crystal	space group	case	functional	remark	result
LaMo11Ir4	Immm, no. 71	close pair	hybrid DFT (HSE06)	doubtful: the cell's symmetry or starting geometry may have kept it from a lower structure	electronic DOS in a window of about ±0.4 eV centered on the Fermi energy 0.908 states/eV per atom
PtZn7	Fm-3m, no. 225	-	DFT (r2SCAN)	-	electronic DOS in a window of about ±0.4 eV centered on the Fermi energy 0.224 states/eV per atom
titanium diselenide	R-3m, no. 166	-	N12	-	electronic DOS in a window of about ±0.2 eV centered on the Fermi energy 0.314 states/eV per atom; mean magnitude of the group velocity on the Fermi surface 3.581 10⁵ m/s
Mg5HfAg4	P4/mmm	(110) surface, 6.7 Å film	PET-OMAD-S (machine-learned potential)	-	surface formation energy 1.00 J m-2
Sc4AsS3	I4/mmm, no. 139	neutral point defect V(S) (site 1 of 2), 32-atom cell	DFT (r2SCAN)	-	electronic DOS in a window of about ±0.4 eV centered on the Fermi energy 0.496 states/eV per atom
Cu3AgHg2Si2S8	P1	-	hybrid DFT (HSE06)	-	energy relative to the composition-weighted average of Cu2HgSiS4 and Ag2HgSiS4 in their Pmn21 forms 6.422 meV per atom
BaCuSi	P-6m2, no. 187	(11-20)-oriented surface, 6.2 Å film	DFT (r2SCAN)	-	vacuum work function 2.67 eV
TiNbSi4	F222, no. 22	(1 1 0)-oriented surface, 8.3 Å film	PET-OMAD-S (machine-learned potential)	-	surface formation energy 2.53 J m-2
PuRu	Pm-3m, no. 221	(1 1 0)-oriented surface, 11.7 Å film	PBEsol+SOC	doubtful	magnetic moment per atom 1.94 μB per atom
beta-potassium borohydride	-	point defect Sn(B), 1 in 8	r2SCAN+D3(BJ)	-	net spin magnetisation per cell 1 μB; maximum site-projected spin moment 0.036 μB
BaMnP2S8	P-3, no. 147	(11-20)-oriented surface, 8.7 Å film	r2SCAN+rVV10	doubtful: the cell isn't fully relaxed	magnetic moment per atom 0.25 μB per atom
MgIrZn	-	thin film exposing the (110) face, about 9 Å thick, with Cd for the outermost Mg	HISS+SOC	-	vacuum work function 4.59 eV